DFT results

Calculations on the reaction [C5H9O2]* + HfCl4 → Cl* + [C5H9O2]HfCl3 at a full inhibitor layer of pivalic acid (bound by tBuCOOH + OH* → C5H9O2* + H2O; 2.8 per nm²), less one molecule per cell, on amorphous SiO2 with 4.1 OH per nm² (1.45 nm² cell, gas at 10 Pa) with transition-state theory on optB88-vdW//r2SCAN+rVV10 (remark: not checked against measurements; one patch of a glass that a learned potential made; the slab has a lower form; with estimated vibrations) yield a common logarithm of the net per-site reaction rate in s⁻¹ at 150 °C, competition from other reactions ignored of -5.7, a common logarithm of the net per-site reaction rate in s⁻¹ at 250 °C, competition from other reactions ignored of -3.5 and a common logarithm of the net per-site reaction rate in s⁻¹ at 350 °C, competition from other reactions ignored of -3.0.